First-principles data

trigonal ordered AlP0.5As0.25Sb0.25 in P3m1, (11-20) slab, t_film = 10.0 Å by PBEsol+D3(BJ) -> ionisation energy 5.02 eV
MoPd5 in Cmmm, (010) surface, 11.6 Å film by MS-B86bl -> mean density of states in a window of roughly ±0.2 eV centred on E_F 0.891 states/eV per atom
orthorhombic Ru2Si (ruthenium silicide) in Pnma by revTPSS -> mean density of states in a window of roughly ±0.4 eV centred on E_F 0.785 states/eV per atom
trigonal Pd-Sn-Bi compound PdSn6Bi2 in P31m, neutral bismuth vacancy (V_Bi), relative to the pure elements, supercell of 27 atoms by HSE (remark: doubtful: it includes the strain energy of another functional's geometry) -> energy of formation 0.23 eV